trigonal potassium sodium hexafluorosilicate (P312) by DFT-PBEsol => lowest zone-centre optic mode frequency (negative when imaginary) 47.51 cm^-1, average ε∞ 1.774, directionally averaged long-wavelength refractive index 1.332, linear birefringence (e-ray index minus o-ray index) -0.007
CaMgTl2BrCl5 (P1), at 4 GPa by DFT-PBEsol => lowest zone-centre optic mode frequency (negative when imaginary) 33.35 cm^-1, average ε∞ 4.129, directionally averaged long-wavelength refractive index 2.032
tetragonal BaCuF4 (P4/mbm) by WC (remark: without LO-TO splitting) => top zone-centre optical mode 481 cm^-1
tetragonal TiNbZn2 (P4/mmm) by HSE12 (remark: without LO-TO splitting) => top zone-centre optical mode 289 cm^-1
trigonal SrSnSeO6 (P312) by r²SCAN+D3(BJ) => lowest zone-centre optic mode frequency (negative when imaginary) 125.8 cm^-1, average ε∞ 3.335, directionally averaged long-wavelength refractive index 1.826, linear birefringence (e-ray index minus o-ray index) -0.170
rhombohedral Sc4SSe3Te2 (R3m) by rVV10 => V/N 26.1 Å^3/atom
half-Heusler MgCuSb (F-43m) by DFT-HSE06 => formation enthalpy -0.37 eV per atom
SnGe2Si2 (R3m) by PET-OMAD-S (machine-learned potential) (remark: without LO-TO splitting) => top zone-centre optical mode 379 cm^-1
orthorhombic In5N2As3 (Imm2) by MACE-MPA-0 (machine-learned potential) => V/N 23.1 Å^3/atom
trigonal Sn3C3Si2 (P3m1) by MACE-MPA-0 (machine-learned potential) (remark: without LO-TO splitting) => top zone-centre optical mode 536 cm^-1
monoclinic Ag2CdGeSe2Te2 (C2) by DFT-PBEsol => formation enthalpy -0.18 eV per atom
rhombohedral In2Al2PAs3 (R3m) by B1WC => theoretical VBM–CBM gap 1.65 eV